DFT results

polar orthorhombic (Pca21) ZrO2 with Y on 12.5% of the cation sites, Ge on 6.25% of the cation sites and compensating vacancies on 3.12% of the O sites, stress-free, one quasi-random Zr26Y4Ge2O62 cell / GGA-PBEsol (remark: not checked against measurements) / K_VRH 182 GPa / isotropic aggregate shear modulus, (GV + GR)/2 77 GPa
polar orthorhombic (Pca21) ZrO2 with Al on 6.25% of the cation sites, Ga on 6.25% of the cation sites and compensating vacancies on 3.12% of the O sites, stress-free, one quasi-random Zr28Al2Ga2O62 cell / r2SCAN+rVV10 (remark: not checked against measurements; the polar phase is strongly distorted) / K_VRH 187 GPa / isotropic aggregate shear modulus, (GV + GR)/2 76 GPa
polar orthorhombic (Pca21) ZrO2 with Ti on 3.12% of the cation sites, fully relaxed Zr31TiO64 supercell, one special quasi-random structure / DFT-LDA (remark: not checked against measurements) / K_VRH 220 GPa / isotropic aggregate shear modulus, (GV + GR)/2 109 GPa
monoclinic (P21/c) Hf0.5Zr0.5O2 with Er on 18.8% of the cation sites and compensating vacancies on 4.69% of the O sites, stress-free, one quasi-random Hf13Zr13Er6O61 cell / r2SCAN+rVV10 (remark: not checked against measurements) / K_VRH 179 GPa / isotropic aggregate shear modulus, (GV + GR)/2 86 GPa